With r2SCAN+rVV10, we obtain for BaCa2SnBr8 (space group P2/m) a Vzz(Ba) of 2.43 ×10²¹ V/m², an EFG asymmetry (Ba) of 0.76, a Ba quadrupolar coupling constant CQ (absolute value) of 13.9 MHz, a highest-frequency Ba NQR line of 7.57 MHz, a Vzz(Ca) of 0.94 ×10²¹ V/m² and an EFG asymmetry (Ca) of 0.40.
With r²SCAN, we obtain for the Hf-Ta-Mo compound HfTaMo₆ (space group Amm2) a Vzz(Hf) of -4.44 ×10²¹ V/m², an EFG asymmetry (Hf) of 0.02, a Hf quadrupolar coupling constant CQ (absolute value) of 362 MHz, a highest-frequency Hf NQR line of 77.5 MHz, a Vzz(Ta) of 1.72 ×10²¹ V/m² and an EFG asymmetry (Ta) of 0.92.
Calculations on InPtTeO₆ (space group P4₂nm) with r²SCAN yield a Vzz(In) of -6.39 ×10²¹ V/m², an EFG asymmetry (In) of 0.67, an In quadrupolar coupling constant CQ (absolute value) of 119 MHz, a highest-frequency In NQR line of 19.1 MHz, a Vzz(Te) of -5.06 ×10²¹ V/m² and an EFG asymmetry (Te) of 0.35.
With r²SCAN, we obtain for LaPd2ZnAl (space group P4/nmm) a Vzz(La) of 0.90 ×10²¹ V/m², an EFG asymmetry (La) of 0.00, a La quadrupolar coupling constant CQ (absolute value) of 4.49 MHz, a highest-frequency La NQR line of 0.962 MHz, a Vzz(Zn) of 1.77 ×10²¹ V/m² and an EFG asymmetry (Zn) of 0.00.
With r²SCAN, we obtain for zirconium tantalum nitride (Zr₃TaN₄) (space group R3̄m) a Vzz(Ta) of -0.60 ×10²¹ V/m², an EFG asymmetry (Ta) of 0.00, a Ta quadrupolar coupling constant CQ (absolute value) of 46.2 MHz and a highest-frequency Ta NQR line of 9.90 MHz.
Calculations on CuSr₂O₂F (space group R3̄m) with r²SCAN yield a Vzz(F) of -1.83 ×10²¹ V/m² and an EFG asymmetry (F) of 0.00.
With r²SCAN, we obtain for MnCu5 (space group C2/m) a Vzz(Mn) of 1.36 ×10²¹ V/m², an EFG asymmetry (Mn) of 0.38, a Mn quadrupolar coupling constant CQ (absolute value) of 10.9 MHz and a highest-frequency Mn NQR line of 3.18 MHz.
Calculations on the V-Ni-Zn compound VNi₅Zn₂ (space group I4/mmm) with r²SCAN yield a Vzz(V) of -0.43 ×10²¹ V/m², an EFG asymmetry (V) of 0.00, a V quadrupolar coupling constant CQ (absolute value) of 0.537 MHz, a highest-frequency V NQR line of 0.115 MHz, a Vzz(Zn) of -2.50 ×10²¹ V/m² and an EFG asymmetry (Zn) of 0.00.
With r2SCAN+rVV10, we obtain for cesium lithium barium chloride (CsLi₂BaCl₅) (space group P4/mmm) a Vzz(Cs) of 4.82 ×10²¹ V/m², an EFG asymmetry (Cs) of 0.00, a Cs quadrupolar coupling constant CQ (absolute value) of 0.400 MHz, a highest-frequency Cs NQR line of 0.086 MHz, a Vzz(Li) of 0.007 ×10²¹ V/m² and an EFG asymmetry (Li) of 0.00.
With r²SCAN, we obtain for vanadium manganese boride (VMn₂B₄) (space group Immm) a Vzz(V) of 1.65 ×10²¹ V/m², an EFG asymmetry (V) of 0.08, a V quadrupolar coupling constant CQ (absolute value) of 2.08 MHz, a highest-frequency V NQR line of 0.445 MHz, a Vzz(Mn) of -0.93 ×10²¹ V/m² and an EFG asymmetry (Mn) of 0.55.
With r²SCAN, we obtain for lutetium magnesium manganese sulfide (Lu₃Mg₂MnS₈) (space group R3̄m) a Vzz(Lu) of 3.88 ×10²¹ V/m², an EFG asymmetry (Lu) of 0.36, a Lu quadrupolar coupling constant CQ (absolute value) of 327 MHz, a highest-frequency Lu NQR line of 69.2 MHz, a Vzz(Mg) of 0.02 ×10²¹ V/m² and a Vzz(Mn) of 0.57 ×10²¹ V/m².
Calculations on potassium strontium boride (KSrB₁₂) (space group Fm3̄m) with r²SCAN yield a Vzz(K) of 0.00 ×10²¹ V/m², a Vzz(Sr) of 0.00 ×10²¹ V/m², a Vzz(B) of -1.46 ×10²¹ V/m², an EFG asymmetry (B) of 0.09, a B quadrupolar coupling constant CQ (absolute value) of 1.43 MHz and a highest-frequency B NQR line of 0.715 MHz.